Computed values

Formula & Space group & System & Theory & Remark & Result \\
\hline
orthorhombic HfIr2Pt & Cmmm, No. 65 & - & r2SCAN meta-GGA & - & calculated band gap 0.00 eV \\
CsRbK4Te2H2 & I4/mmm & -1.5% uniaxial strain along [110] & DFT-LDA & - & energy relative to the unstrained cell 0.739 meV/atom; uniaxial stress, positive in tension -0.510 GPa \\
rhombohedral Ga5Al2As4Sb3 & R3m, No. 160 & ε_biax = -1.5% in the (10-10) plane, all other strains zero & r2SCAN meta-GGA & - & mean distance to the nearest neighbour 2.480 Å; shortest distance from Al to its first shell of neighbours 2.432 Å; longest distance from Al to its first shell of neighbours 2.637 Å \\
tetragonal FrGaO2 & I-42d, No. 122 & ε_biax = -1.2% in the (001) plane & r2SCAN meta-GGA & - & static dielectric constant 13.7 \\
trigonal HgAu2ZnGa & P3m1, No. 156 & - & DFT (PBEsol) & without LO-TO splitting & highest zone-center phonon frequency 177 cm⁻¹ \\
tetragonal Rh2NiIn4 & I4/mmm, No. 139 & - & optB86b-vdW & - & density of states within about 0.2 eV of the Fermi level 0.543 states/eV per atom \\
monoclinic MnCu2SnTe3Se & Cm, No. 8 & - & r2SCAN meta-GGA & - & net magnetic moment 0.62 μB per atom \\
orthorhombic ordered GaP0.8Sb0.2 & Imm2, No. 44 & - & r²SCANh & - & calculated band gap 1.48 eV \\
rhombohedral KBiSSe & R3m, No. 160 & - & DFT (PBEsol) & - & elastic constant C33 58.85 GPa; elastic constant C44 24.88 GPa; Poisson's ratio (Hill average) 0.257; longitudinal speed of sound in a polycrystal 3.594 km/s; transverse speed of sound in a polycrystal 2.055 km/s; elastic Debye temperature 223.5 K \\
chalcopyrite MgSiP2 & I-42d & +2% uniaxial strain along [110], other dimensions held & r2SCAN meta-GGA & - & static dielectric constant 10.3 \\
KSnH & Ama2 & -1% biaxial strain in the (001) plane & r2SCAN meta-GGA & - & energy relative to the unstrained cell 0.670 meV/atom; mean in-plane stress, positive in tension -0.388 GPa \\
orthorhombic Sc2Co4BCSi2 & Amm2, No. 38 & - & DFT (PBEsol) & - & formation energy -0.65 eV per atom \\